At the PBEsol level, HfTi3Ge2 [Fmm2] shows a DOS near E_F (about ±0.4 eV) of 0.634 states/eV per atom, a Voigt–Reuss–Hill shear modulus of 97.13 GPa, a polycrystalline Young's modulus (Hill) of 236.4 GPa, an ω_max(Γ) of the simulation cell of 325.8 cm⁻¹, a mixing enthalpy with respect to I4/mcm Hf2Ge and I4/mcm Ti2Ge of 21.16 meV per atom and an isotropic Poisson ratio (VRH) of 0.217.
At the r2SCAN-L level, BaHfRhP2 [F222] shows a DOS near E_F (about ±0.4 eV) of 0.411 states/eV per atom.
According to BEEF-vdW, AlB2-type MgB2 [P6/mmm] has a DOS near E_F (about ±0.4 eV) of 0.230 states/eV per atom.
At the optB86b-vdW level, Sn9Si [I-4] shows a DOS near E_F (about ±0.4 eV) of 0.080 states/eV per atom.
According to rev-vdW-DF2, CuAgBr2Cl2 [C2] (remark: not the ground state) has a DOS near E_F (about ±0.4 eV) of 0.663 states/eV per atom and a max. atomic spin moment m_s of 0.000 μB.
At the r2SCAN level, BaTaO3 [Pm-3m] shows a DOS near E_F (about ±0.4 eV) of 0.236 states/eV per atom, a Voigt–Reuss–Hill shear modulus of 99.66 GPa, a polycrystalline Young's modulus (Hill) of 255.7 GPa, an elastic tensor component C11 of 373.8 GPa, an elastic tensor component C12 of 107.4 GPa and an elastic tensor component C44 of 81.97 GPa.
According to HSE06, Sc2HgAl [P4/mmm] has a DOS near E_F (about ±0.4 eV) of 0.467 states/eV per atom.
According to LAK, TiMoGeC3 [P3m1] has a DOS near E_F (about ±0.4 eV) of 0.155 states/eV per atom.
At the PBEsol+SOC level, Sc2CoRu2Ir [C2/m] shows a DOS near E_F (about ±0.4 eV) of 1.021 states/eV per atom, a max. atomic spin moment m_s of 0.717 μB and a largest orbital moment magnitude on any atom of 0.069 μB.
According to optB86b-vdW, Ta2NbSi3C6 [P3m1] has a DOS near E_F (about ±0.4 eV) of 0.373 states/eV per atom.
According to r2SCAN, Zr2CuPdAl2 [C2/m] (remark: doubtful) has a DOS near E_F (about ±0.4 eV) of 0.620 states/eV per atom.
At the PBEsol level, In4SnGe3Bi4 [Cm] shows a DOS near E_F (about ±0.4 eV) of 0.519 states/eV per atom.
At the rev-vdW-DF2 level, V2Pd5Pt [I4/mmm] shows a DOS near E_F (about ±0.4 eV) of 1.058 states/eV per atom, a spin polarization P close to the Fermi level of 71.81 % and a max. atomic spin moment m_s of 1.300 μB.
At the rVV10 level, Nb4Se7S [R3m] shows a DOS near E_F (about ±0.4 eV) of 0.730 states/eV per atom, a Voigt–Reuss–Hill shear modulus of 19.23 GPa, a polycrystalline Young's modulus (Hill) of 50.60 GPa, an elastic tensor component C11 of 120.4 GPa, an elastic tensor component C12 of 58.99 GPa and an elastic tensor component C13 of 14.51 GPa.
According to LDA, ReOs7 [P-6m2] has a DOS near E_F (about ±0.4 eV) of 0.548 states/eV per atom and an alloy formation energy referenced to the P63/mmc phases of rhenium and osmium of -42.77 meV per atom.
At the PBEsol level, Ba2Sr2CuPdO4Se2 [I-4m2] shows a DOS near E_F (about ±0.4 eV) of 0.591 states/eV per atom, a Voigt–Reuss–Hill shear modulus of 33.40 GPa, a polycrystalline Young's modulus (Hill) of 85.96 GPa, an ω_max(Γ) of the simulation cell of 538.4 cm⁻¹, an isotropic Poisson ratio (VRH) of 0.287 and a polycrystalline longitudinal elastic wave velocity v_l of 4.264 km/s.
According to r2SCAN, CuAg3In2 [P1] has a DOS near E_F (about ±0.4 eV) of 0.270 states/eV per atom, an ω_max(Γ) of the simulation cell of 172.8 cm⁻¹ and a mixing enthalpy with respect to C2/c Ag2In and C2/c Cu2In of 36.10 meV per atom.
At the r2SCAN+D3(BJ)-ATM level, La3AsP [C2/m] shows a DOS near E_F (about ±0.4 eV) of 0.767 states/eV per atom and a mixing enthalpy with respect to P-3m1 La3P2 and P-3m1 La3As2 of 2.763 meV per atom.
According to LDA, Au2InBi2Sb [P-4m2] has a DOS near E_F (about ±0.4 eV) of 0.446 states/eV per atom.
According to N12, AlB2-type ZrB2 has a DOS near E_F (about ±0.4 eV) of 0.107 states/eV per atom, an unscreened plasma energy averaged over polarisation directions of 4.403 eV, an in-plane Drude plasma frequency of 4.484 eV, a c-axis Drude plasma frequency of 4.235 eV, a product of resistivity and electron mean free path, averaged over directions of 22.92 10⁻¹⁶ Ω m² and an in-plane ρλ product of 22.02 10⁻¹⁶ Ω m².
According to SOGGA, SnPbGe2CSi3 [Pm] (remark: doubtful) has a DOS near E_F (about ±0.4 eV) of 0.301 states/eV per atom.
At the optB86b-vdW level, Sr2CaPd3Si6 [C2/m] shows a DOS near E_F (about ±0.4 eV) of 0.300 states/eV per atom.
At the PBEsol level, Ni3PdSi8 [Pm-3m] shows a DOS near E_F (about ±0.4 eV) of 0.289 states/eV per atom, an ω_max(Γ) of the simulation cell of 414.4 cm⁻¹ and a mixing enthalpy with respect to Fm-3m NiSi2 and Fm-3m PdSi2 of 13.10 meV per atom.
According to r2SCAN+SOC, TaNb4 [I4/m] has a DOS near E_F (about ±0.4 eV) of 1.358 states/eV per atom.